DFT results

When Al1 Ca1 In2 Mn1 (P4/mmm) is calculated with PET-OMat-S (machine-learned potential) (remark: not the ground state), the E$_{form}$ is -0.07 eV atom⁻¹.
When Bi1 Cd2 O6 Sc1 (R3) is calculated with HSE06, the E$_{form}$ is -1.67 eV atom⁻¹.
We ran r2SCAN-L on I2 O2 Sr2 Zn1 (C2/m) (remark: doubtful: it includes the strain energy of another functional's geometry) and found that its E$_{form}$ is -2.19 eV atom⁻¹.
We ran OFR2 on Al4 Co2 Cu1 Ni1 (R$\bar{3}$m) (remark: doubtful: it includes the strain energy of another functional's geometry) and found that its E$_{form}$ is -0.49 eV atom⁻¹.
When Cu2 N2 Ti1 (P$\bar{3}$m1) is calculated with LDA, the E$_{form}$ is -0.67 eV atom⁻¹.
When Ru3AgCu2 (P3m1) is calculated with mBEEF (remark: doubtful: it includes the strain energy of another functional's geometry), the E$_{form}$ is 0.31 eV atom⁻¹.
We ran PET-OMat-S (machine-learned potential) on Pt1 Si3 Zr1 (P2/m) and found that its E$_{form}$ is -0.63 eV atom⁻¹.
We ran PET-OMat-S (machine-learned potential) on Cu4 Ge1 Si3 Zr4 (Pm) and found that its E$_{form}$ is -0.65 eV atom⁻¹.